diamond (C), Cu_C, charge +1, spin 1, about C3v symmetry, nucleus: Cu with 7 C at 1.79 to 2.48 Å, part of the defect and with the most spin by hybrid DFT (HSE06) (remark: transition-metal guests' couplings missed their lab check; much of the isotropic part may be the PAW potential's error; the orbital term is left out, and may be large) -> ⁶³Cu principal hyperfine coupling constant (smallest in magnitude) 22.5 MHz, ⁶³Cu principal hyperfine coupling constant (intermediate in magnitude) 22.5 MHz, largest-magnitude principal value of the ⁶³Cu hyperfine tensor -246 MHz, core-polarization contribution to the isotropic hyperfine coupling constant of ⁶³Cu -20.3 MHz
Rh (space group Fm-3m), randomly placed P atoms on Rh sites, 12.0 per 100 lattice sites, atoms at rest, averaged over directions by PBEsol + Kubo-Greenwood (remark: not checked against measurements; many defects may have changed form on relaxing) -> residual resistivity ρ_0 54.2 uOhm cm, residual resistivity per unit defect concentration 4.5 μΩ cm per % of sites
bare Ru(0001), reaction [C4H9S]* + MoCl5 → Cl* + [C4H9S]MoCl4 at a full inhibitor layer of butanethiol (bound by BuSH → C4H9S* + ½ H2; 5.7 per nm²), 1.57 nm² cell by optB88-vdW//r²SCAN+rVV10 (remark: not checked against measurements; the top may be a constrained point on the way into the layer) -> TS energy relative to separated reactants 0.89 eV
MoO(OH)Cl2(ads) → MoO2Cl2(ads) + H(ads) on Si-terminated Mo5Si3(110) by r²SCAN+rVV10//rev-vdW-DF2 (remark: the same calculation in rev-vdW-DF2 missed its lab check; a bond is so stretched that an adsorbate may be little more than its pieces; a lower path, on which other bonds change too, may exist; the barrier may be far too high, as the path may not begin at the reactant's lowest pose) -> activation barrier relative to the adsorbed reactant 1.56 eV
SOCl2 adsorbed at the bare (101) facet of anatase-phase TiO2, 0.86 intact molecules per nm² by RPBE-D3//r²SCAN+rVV10 (remark: not checked against measurements) -> E_ads (negative for stable adsorption) -0.53 eV
amorphous In2O3, mean spectrum of 32 random O atoms, defect-free, 1 eV broadening, energy scale calibrated to ZnO's measured peak by LAK with a full core hole on r²SCAN geometries (remark: not checked against measurements; a learned potential made the glass) -> O K-edge absorption cross section at the 1st of 2 peaks 0.97 Mb, X-ray absorption cross-section σ at the 2nd of 2 O K-edge peaks 0.71 Mb
gas-phase addition Mo((CH3)3CN)2(N(CH3)2)2 + H2 → MoH((CH3)3CNH)((CH3)3CN)(N(CH3)2)2 by ωB97X-D3(BJ) -> length of the broken H–H bond at the product geometry 3.66 angstrom, residual Mayer bond order of the cleaved H-H bond in the product 0.00, r(Mo–H) for the bond formed in the product 1.68 angstrom, Mayer's bond order for the new molybdenum-hydrogen bond in the reaction product 0.91, r(H–N) for the bond formed in the product 1.01 angstrom, Mayer's bond order for the new hydrogen-nitrogen bond in the reaction product 0.94
bare (010) surface of NiSi (space group Pnma, b < a and b < c), surface Si atom (bonded to 4 Ni and Si, and to Cl of the adsorbate; 0.1 Å above the adsorbate-free surface's top heavy atom) beside reacted ClF3 (split into Cl (on Si) and 3 × F (on Si)), surface coverage 0.89 nm⁻² by r²SCAN ΔSCF on r²SCAN+rVV10 geometries (remark: its lab check passed, but had no case like this; the thin slab distorts; the surface is metastable, as it has a lower form; other products may be lower) -> binding energy E_b of the silicon 2p3/2 level with respect to the Fermi energy after calibration to one experimental line 99.75 eV, Si 2p3/2 chemical shift referenced to the substrate's own Si 2p3/2 line 0.19 eV, Si 2p3/2 XPS shift due to initial-state effects, measured from the substrate's own peak 0.08 eV, Si 2p3/2 core-level shift from the substrate line (final-state part only) 0.11 eV
rutile SnO2, Fe_Sn, charge 0, spin 2, about D2h symmetry, nucleus: O with 2 Sn at 2.03 to 2.04 Å and 1 Fe at 2.06 Å, 2.06 Å from the atom with the most spin, mean of 2 alike by PBEsol on HSE06 geometries -> isotropic ¹⁷O HFCC -22.4 MHz, ¹⁷O anisotropic HFCC A_aniso (A∥ = A_iso + 2A_aniso) -2.46 MHz, eQV_zz/h at the ¹⁷O nucleus 6.05 MHz, site spin magnetisation (Voronoi-cell integration) 0.120 electrons
Ruddlesden-Popper-type Ca3Hf2O7, stress-free, space group Cmc21, the ideal Ruddlesden-Popper cell's axes a ≤ b, single domain at 0 K and fixed strain by DFT-PBEsol (remark: not checked against measurements) -> static relative permittivity along the a axis 23.0, static permittivity ε_b 23.0, static permittivity ε_c 19.7
EtOH adsorbed on α-cristobalite SiO2(101) with 4.9 single silanols per nm², 0.61 intact molecules per nm² by RPA@PBEsol//r²SCAN+rVV10 (remark: the same calculation in CCSD(T)-corrected RPA+rSE missed its lab check) -> E_ads (negative for stable adsorption) -0.73 eV
AlH(CH3)Cl(ads) → Al(CH3)Cl(ads) + H(ads) on Al-terminated Al3Ti(110) by harmonic transition-state theory on r²SCAN+rVV10//rev-vdW-DF2 (remark: the same calculation in rev-vdW-DF2 missed its lab check on barriers) -> 200 °C forward rate constant, log10(k/s⁻¹) 9.7, 300 °C forward rate constant, log10(k/s⁻¹) 10.5, 400 °C forward rate constant, log10(k/s⁻¹) 11.0, log10 k_b (s⁻¹ per site, unit coverages) at 300 °C 10.2, log10 of the reactive sticking probability at 300 °C 0.0
β-Si3N4(10-10) with 4.5 NH2 and 4.5 NH per nm², etch step (*N)3Si(NH2) + HF(g) + HF(g) → (*N)2SiF(NH2) + *NH + HF(g) (HF breaking the Si-N back bond, with a second HF as the proton's relay), 1.32 nm² cell by transition-state theory on rev-vdW-DF2//r²SCAN+rVV10 (remark: r2SCAN+rVV10 missed its lab check on barriers; a higher saddle may lie on the way; a lower adsorbed state, with the proton already passed, may exist; a lower path may exist; a proton is already shared or passed in the adsorbed state; the saddle covers only a later part of the step) -> log10 of the rate constant in s⁻¹ for passage from the adsorbed state through the TS at 25 °C -20.3, log10 of the rate constant in s⁻¹ for passage from the adsorbed state through the TS at 250 °C -5.9, log10 of the rate constant in s⁻¹ for passage from the adsorbed state through the TS at 600 °C 1.8
am-InGaZnO4, In atom (neighbours O at 2.16, 2.18, 2.23 and 2.24 Å; H at 1.85 Å; nearest metal Ga at 3.16 Å; 1.85 Å from the defect) at interstitial H (charge -1; as H on metal; nearest metals In at 1.8 Å, In at 1.9 Å, Ga at 3.1 Å, Ga at 3.2 Å and Zn at 3.4 Å) by r²SCAN ΔSCF (remark: not checked against measurements; a learned potential made the glass; usually not the lowest form at this charge; includes a lasting rearrangement of the glass; without the cell's charged background, about 0.2 eV higher per unit of positive charge) -> XPS chemical shift ΔE_b of the In 3d level relative to its mean in the defect-free film 0.09 eV
amorphous oxide of In and Ga in the atomic ratio 3:1, O atom (bonded to 4 In; 3.51 Å from the defect) at interstitial H (charge -1; as a hydroxyl; nearest metals In at 2.6 Å, Ga at 2.6 Å, In at 2.8 Å, In at 2.8 Å and In at 3.1 Å) by HSE06 on r²SCAN geometries (remark: such values missed their lab check; a learned potential made the glass; it may ionize in a larger cell; metals trap two of the electrons, and in HSE06 such forms are almost never as stable as charge +1; includes a lasting rearrangement of the glass) -> ¹⁷O NMR quadrupolar coupling parameter C_Q 1.92 MHz
CH3CC(ads) → CH2CC(ads) + H(ads) on Si-terminated TaSi2(10-12) by r²SCAN+rVV10//rev-vdW-DF2 (remark: not checked against measurements) -> surface reaction energy ΔE, each adsorbate in its own cell 0.44 eV